| crystal | symmetry | case | theory | result | expt. |
|---|---|---|---|---|---|
| ordered TaSe0.25S1.75 | P-3m1, no. 164 | - | r²SCAN+rVV10 | atomic volume 19.8 Å³/atom | - |
| As4O6 | P6_3/mmc, no. 194 | - | r²SCAN+rVV10 | calculated bandgap 4.27 eV | As4O6 (phase not stated): band gap 4.0 eV (approximate value) |
| CsGaPo2 | C2/c, no. 15 | - | r2SCAN | atomic volume 43.5 Å³/atom | - |
| Tl2OsO5 | P6_3/m, no. 176 | - | r2SCAN | shear modulus 11 GPa; elastic modulus 29 GPa | - |
| Ca2MgMoO6 | P2_1/c, no. 14 | - | HSE06 | calculated bandgap 3.93 eV | - |
| Mo2Tc2C3(10-10) slab | P6_3/mmc, no. 194 | - | r2SCAN | work function 4.86 eV | - |
| CsYAl2Sb2Te2 | P-3m1, no. 164 | - | r²SCAN+rVV10 | ρ 4.70 g/cm^3; formation energy with respect to competing phases 116 meV atom⁻¹; E_coh per atom 3.73 eV/atom | - |
| Zn3GaN3 | R3m, no. 160 | - | r2SCAN | ρ 6.30 g/cm^3; formation energy with respect to competing phases 47 meV atom⁻¹; E_coh per atom 3.25 eV/atom; electronic DOS g(EF) 0.00 per eV per atom | - |
| Al2Si2O7 | P-1, no. 2 | - | r2SCAN | formation energy per atom -3.03 eV/atom | Al2Si2O7 (metakaolinite): formation enthalpy -792.7 kcal/mol (298 K) |
| ZnTiN2(10-2) slab | P2_1, no. 4 | - | r²SCAN+rVV10 | IP 4.65 eV | - |
| Sr2La2Mg2TaSbO12 | R3, no. 146 | - | r²SCAN+U, scaled to measurement | Mn²⁺ luminescence energy from r2SCAN+U 1.69 eV | - |
| PtAuHg2 | I4/mmm, no. 139 | - | r2SCAN | formation energy per atom 0.07 eV/atom | - |
| AlTcN2 | P-4m2, no. 115 | - | r2SCAN | bulk modulus B0 223 GPa | - |
| LuCo4B4 | P4_2/nmc, no. 137 | - | r2SCAN | atomic volume 9.4 Å³/atom | - |
| Ti7Pt2C6 | P-3m1, no. 164 | - | r2SCAN | net magnetization 0.00 Bohr magnetons per atom | - |
| Ba6Mg2MnHfMo2O18 | I4/mmm, no. 139 | - | r²SCAN+U | bulk modulus B0 142 GPa | - |
| LiSr2BiSe | P6_3/mmc, no. 194 | - | an optimally tuned hybrid (PBE-based, with a spin-orbit correction) | offset of the lowest direct gap above the band gap, calculated with the optimally tuned hybrid 0.21 eV | - |
| BaMoF6 | P-1 | - | HSE06 | calculated bandgap 2.25 eV | - |
| LiRhCdSn | F-43m, no. 216 | - | r2SCAN | shear modulus 37 GPa; elastic modulus 100 GPa | - |
| NiTh2N3 | Immm | (013) surface | r²SCAN+rVV10 | work function 3.55 eV | - |
| half-Heusler MgAuSn | F-43m | (331) surface | r2SCAN | surface energy per unit area 0.90 J m⁻² | - |
| SrBeSi2S6 | I4/mcm | - | r²SCAN+rVV10 | area-weighted mean surface energy from the Wulff construction 0.42 J m⁻²; area fraction of the dominant facet family in the Wulff shape 66 %; degree of flatness of the equilibrium particle shape 1; elongation of the equilibrium crystal shape 2.54; ECS sphericity 0.80; formation energy E_f of 5 nm NPs -1.140 eV/atom | - |
| Mg2Sn3O8 | R-3m, no. 166 | - | a fit to the RPA's screening (on r²SCAN's bands) | inverse screening length 1.40 Å⁻¹ | - |
| Ta2Te2O11 | P2_1/c, no. 14 | - | r2SCAN | net magnetization 0.00 Bohr magnetons per atom | - |